Simulation summary

1. yttrium oxytelluride (No. 139), -1% biaxial strain in the (001) plane: GW (G0W0 from PBE) theoretical energy gap 2.07 eV
2. Ruddlesden-Popper distrontium stannate (No. 139): GGA-PBEsol mean atomic volume 14.8 Å³ per atom
3. CoNiGeSi (No. 11): PET-OMat-S (machine-learned potential) shear modulus (VRH average) 64.07 GPa, Young's modulus E in the Hill approximation 169.0 GPa
4. PbGeSSe (No. 31): GGA-PBEsol average electron effective mass 0.14 m₀